Simulation summary

At the r2SCAN level, neutral Va_O (6-fold site) in trigonal Fe₂SrBa₃O₉ [P3̄m1] (45-atom cell, chemical potentials of the pure elements) (remark: not the ground state) shows an E_f of 1.01 eV.

According to r²SCAN+SOC, neutral Ir_B in orthorhombic Ir₃B₂ [Fdd2] (Ir-rich limit, 30-atom supercell) (remark: doubtful: it includes the strain energy of another functional's geometry) has an E_f of 4.28 eV.

At the MACE-MPA-0 (machine-learned potential) level, neutral P_Zn in cubic Zn₃BaP₃ [Pm3̄n] (28-atom cell, chemical potentials of the pure elements) shows an E_f of 0.14 eV.

According to PBEsol, neutral La_Zn (site 1 of 2) in orthorhombic Bi₈Zn₃La₄ [Fmm2] (30-atom cell, chemical potentials of the pure elements) (remark: doubtful) has an E_f of 0.75 eV.